Calculated properties

Formula & Method & Remark & Calculated insulator bandgap E$_{g}$ [eV] \\
\hline
interface between a-Ta$_{0.7}$Lu$_{0.3}$O$_{2.2}$ and SiGe & dielectric-dependent PBE0 & a learned potential made the glass; this method failed its lab check & 5.597 \\
interface between a-Y$_{0.8}$Ti$_{0.2}$O$_{1.16}$N$_{0.29}$ and GaN & dielectric-dependent PBE0 & a learned potential made the glass & 4.389 \\
interface between a-La$_{0.7}$Ca$_{0.3}$O$_{1.35}$ and GaN & dielectric-dependent PBE0 & a learned potential made the glass & 4.938 \\
amorphous La0.6Zr0.4O1.7 on GaN & dielectric-dependent PBE0 & a learned potential made the glass & 5.548 \\
interface between a-Sc$_{0.9}$Ca$_{0.1}$O$_{1.45}$ and GaN & dielectric-dependent PBE0 & a learned potential made the glass & 6.071 \\
interface between a-Nb$_{0.9}$Hf$_{0.1}$O$_{2.45}$ and GaN & dielectric-dependent PBE0 & a learned potential made the glass & 5.351 \\
amorphous Nb2O5 on 4H-SiC & dielectric-dependent PBE0 & a learned potential made the glass & 5.268 \\
interface between a-Ta$_{2}$O$_{5}$ and Si$_{3}$Ge & dielectric-dependent PBE0 & a learned potential made the glass; this method failed its lab check & 5.679 \\
amorphous Hf2Tb2O7 on monolayer MoS2 & dielectric-dependent PBE0 & a learned potential made the glass; this method failed its lab check; 4f levels left out & 6.013 \\
amorphous Si0.9Ho0.1O1.95 on GaN & dielectric-dependent PBE0 & a learned potential made the glass; 4f levels left out & 8.700 \\
amorphous Sc0.7Zr0.3O1.65 on In2AsP & dielectric-dependent PBE0 & a learned potential made the glass; this method failed its lab check & 5.825 \\
amorphous Sc0.8La0.2O1.09N0.27 on GaN & dielectric-dependent PBE0 & a learned potential made the glass & 4.186 \\